MgAg2SiSe4 (I-4) | PET-OMat-S (machine-learned potential) | elastic constant C44: 20.48 GPa | Poisson's ratio (Hill average): 0.351 | longitudinal speed of sound in a polycrystal: 3.831 km/s | transverse speed of sound in a polycrystal: 1.836 km/s | elastic Debye temperature: 208.1 K
HfSc2B6 (P6/mmm, No. 191) | MACE-MPA-0 (machine-learned potential) | elastic constant C44: 189.0 GPa | Poisson's ratio (Hill average): 0.165 | longitudinal speed of sound in a polycrystal: 8.835 km/s | transverse speed of sound in a polycrystal: 5.599 km/s | elastic Debye temperature: 851.4 K